4-layer stack of BN in Ab Bc Cb Ba stacking, registry given bottom first, anions in caps by rev-vdW-DF2 with spin-orbit coupling (remark: not checked against measurements) -> contribution of layer 1 from the bottom to the conduction band minimum 9 %, contribution of layer 2 from the bottom to the conduction band minimum 33 %, contribution of layer 3 from the bottom to the conduction band minimum 41 %, contribution of layer 4 from the bottom to the conduction band minimum 17 %
AbA-BcB-CaC-AcA stacked MoS2 homostructure of 4 layers, registry given bottom first, anions in caps by rev-vdW-DF2 with spin-orbit coupling (remark: not checked against measurements) -> contribution of layer 1 from the bottom to the conduction band minimum 32 %, contribution of layer 2 from the bottom to the conduction band minimum 40 %, contribution of layer 3 from the bottom to the conduction band minimum 22 %, contribution of layer 4 from the bottom to the conduction band minimum 7 %
4-layer stack of H-MoTe2 in AbA BaB AbA BaB stacking, registry given bottom first, anions in caps by HSE06 on r²SCAN+rVV10 geometries (remark: not checked against measurements) -> contribution of layer 1 from the bottom to the conduction band minimum 14 %, contribution of layer 2 from the bottom to the conduction band minimum 36 %, contribution of layer 3 from the bottom to the conduction band minimum 36 %, contribution of layer 4 from the bottom to the conduction band minimum 14 %
a 4-layer stack of InSe in AbbA CaaC AbbA BccB stacking, sites lettered from the bottom, anions in capitals by HSE06 on r²SCAN+rVV10 geometries (remark: not checked against measurements) -> contribution of layer 1 from the bottom to the conduction band minimum 19 %, contribution of layer 2 from the bottom to the conduction band minimum 29 %, contribution of layer 3 from the bottom to the conduction band minimum 31 %, contribution of layer 4 from the bottom to the conduction band minimum 20 %